Calculated properties

r2SCAN+SOC gives IrCuZnGa (I-4m2) an atomic volume of 13.3 Å³/atom.

r2SCAN+SOC gives Ti<sub>5</sub>Si<sub>4</sub> (titanium silicide) (P4<sub>1</sub>2<sub>1</sub>2) a DOS within ~0.4 eV of E<sub>F</sub> of 0.598 states/eV per atom.

PBEsol gives a neutral Sn interstitial (Sn<sub>i</sub>) in Sr<sub>2</sub>Au<sub>3</sub>Sn<sub>4</sub>Ge (strontium gold tin germanide) (P-4m2) (simulation box of 30 atoms) a greatest distance moved by any host atom of 1.037 angstrom.

HSE06 gives substitutional Cd on the Ag site (Cd<sub>Ag</sub>) in Sc-Ag-In compound Sc<sub>3</sub>AgIn<sub>2</sub> (P-3m1) (on 1 of 6 sublattice sites) a substitutional energy of 0.01 eV.

HISS gives the (100) surface of PtIn5 (I4/mcm) (7.0 Å film) (remark: doubtful: it includes the strain energy of another functional's geometry) a surface energy γ of 0.61 J/m2.

r2SCAN gives Cu substituting for Cd (site 1 of 2) in Cd2Zn2Se3Te (R3m) (1 in 8) an a-axis lattice constant of 4.204 angstrom, a cell parameter along the c axis of 41.71 angstrom, a doped-site bond distance d<sub>avg</sub>, averaged over the 4 nearest neighbours of 2.434 angstrom and a lattice volume change on a per-atom basis of -2.292 %.

r2SCAN gives a neutral Sn-on-Ge antisite (next to 1 Si and 3 Sn) in SnGe3Si (P1) (30-atom cell) a DOS within ~0.4 eV of E<sub>F</sub> of 0.061 states/eV per atom.

PET-MAD-S 1.6 (machine-learned potential) predicts that substitutional P on the C site (P<sub>C</sub>) in dititanium carbide (R-3m) (on 1 of 12 sublattice sites) has a substitutional energy of 0.89 eV.

r2SCAN predicts that the (10-10) surface of SrZnO2 (P3121) (6.5 Å film) has an ionization potential (IP) of 4.41 eV.

mBEEF gives a neutral Ti vacancy in TiPtTe4 (P-3m1) (24-atom cell, from the pure elements) (remark: doubtful: it includes the strain energy of another functional's geometry) an E<sub>form</sub> of 3.33 eV.

LDA gives the (100) surface of Sc2Se2Te (Immm) (7.8 Å film) an electron affinity χ of 4.34 eV.

r2SCAN+D3(BJ) predicts that a neutral O vacancy defect (v<sub>O</sub>) (next to 1 Bi, 1 In and 1 Ir) in IrIn<sub>2</sub>BiO<sub>8</sub> (iridium indium bismuth oxide) (Cmmm) (simulation box of 24 atoms) (remark: not the ground state) has a total spin magnetic moment of the cell of 4 μ_B and a largest on-site spin moment of 0.932 μ_B.

r2SCAN+SOC predicts that the (10-10) facet of Pt-Ag compound PtAg<sub>5</sub> (P-62m) (slab thickness = 12.8 Å) has a work function φ of 4.27 eV.

PBEsol gives the Ta-Co-Cu-Al compound TaCoCuAl (F-43m) an atomic volume of 13.1 Å³/atom.

r2SCAN predicts that the (101) surface of Ta4GeSi (P4/mcc) (3.9 Å film) has a DOS within ~0.2 eV of E<sub>F</sub> of 0.768 states/eV per atom.

r2SCAN gives HfRh2Al5 (I4/mmm) an a-axis lattice constant of 4.062 angstrom, a cell parameter along the c axis of 14.84 angstrom, a ρ of 7.045 g/cm^3, a mean distance to the closest neighbouring atom of 2.569 angstrom and a minimum interatomic distance of 2.468 angstrom.

LDA predicts that the (11-20) surface of YAgSe2 (P-3m1) (4.0 Å film) has a calculated energy band gap of 1.35 eV.

DD-r2SCANH gives a neutral H vacancy (11-fold site) in Ac2SH4 (R-3m) (49-atom cell) a calculated maximum bandgap in the neighbourhood of the Fermi energy of 2.117 eV, a calculated HOMO-LUMO energy gap ΔE<sub>HL</sub> of 1.612 eV, a total spin magnetic moment of the cell of 1 μ_B and a largest on-site spin moment of 0.077 μ_B.

HSE06 predicts that a (001) film of Fe4Al3 (about 10 Å thick ({100} on the underlying cubic axes), with Si for the outermost Al) (remark: doubtful) has a work function φ of 4.53 eV.

r2SCAN gives the (11-20) surface of Co3CuAl2 (P3m1) (5.2 Å film) a DOS within ~0.2 eV of E<sub>F</sub> of 0.615 states/eV per atom, a spin polarization near E<sub>F</sub> of -31.69 % and a largest on-site spin moment of 1.884 μ_B.

r2SCAN predicts that Y4Ge2N (I4/mmm) has an a-axis lattice constant of 4.575 angstrom and a cell parameter along the c axis of 15.27 angstrom.

r2SCAN predicts that substitutional Cd on the Ga site (Cd<sub>Ga</sub>) in Ba-Ga-Al-Sn compound Ba<sub>5</sub>Ga<sub>2</sub>Al<sub>3</sub>Sn (P-6m2) (12.5% Cd doping) has an a-axis lattice constant of 6.036 angstrom, a cell parameter along the c axis of 11.15 angstrom, a doped-site bond distance d<sub>avg</sub>, averaged over the 3 nearest neighbours of 2.786 angstrom and a lattice volume change on a per-atom basis of 1.200 %.

HISS predicts that the (010) facet of K<sub>2</sub>CuNbSe<sub>4</sub> (potassium copper niobium selenide) (Fddd) (slab thickness = 6.7 Å) has an ionization potential (IP) of 5.38 eV.

HSE06 predicts that the (100) surface of Cs2TeCl4Br2 (I4/mmm) (15.1 Å film) has a calculated lowest direct band-gap energy E<sub>dir</sub> of 3.330 eV.

r2SCAN+rVV10 predicts that the Sc-Ti-Zn compound ScTi<sub>2</sub>Zn<sub>6</sub> (P6/mmm) has an atomic volume of 15.4 Å³/atom.

r2SCAN gives a neutral P vacancy defect (v<sub>P</sub>) (site 4 of 4) in InAl<sub>7</sub>P<sub>4</sub>As<sub>4</sub> (Pm) (simulation box of 32 atoms) (remark: doubtful) a total spin magnetic moment of the cell of 0.333 μ_B and a largest on-site spin moment of 0.043 μ_B.

PBEsol predicts that substitutional Ag on the Pd site (Ag<sub>Pd</sub>) in Co-Pd-Ni compound Co<sub>3</sub>PdNi<sub>6</sub> (P2<sub>1</sub>/m) (on 1 of 4 sublattice sites) has a substitutional energy of 0.64 eV.

PBEsol gives CdHgSSe (P3m1) a modulus of rigidity (Hill average) of 15.05 GPa, a polycrystalline Young's modulus (Hill) of 41.40 GPa, a single-crystal elastic constant C11 of 76.49 GPa, a single-crystal elastic constant C12 of 48.01 GPa and a single-crystal elastic constant C13 of 40.31 GPa.

PBEsol predicts that a neutral Ge vacancy in EuAu2Ge2 (I4/mmm) (25-atom cell) has a DOS within ~0.4 eV of E<sub>F</sub> of 1.690 states/eV per atom, a spin polarization near E<sub>F</sub> of 76.97 %, a total spin magnetic moment of the cell of 34.35 μ_B and a largest on-site spin moment of 6.774 μ_B.

MACE-MPA-0 (machine-learned potential) predicts that La3YSn4 (Cm) has an atomic volume of 31.2 Å³/atom.

PBEsol gives substitutional Co on the Mg site (Co<sub>Mg</sub>) in antifluorite magnesium germanide (on 1 of 32 sublattice sites) a substitutional energy of 2.03 eV.

r2SCAN+SOC predicts that the Sr-Sn-Bi compound Sr<sub>2</sub>Sn<sub>2</sub>Bi (Cmmm) has a DOS within ~0.2 eV of E<sub>F</sub> of 0.310 states/eV per atom.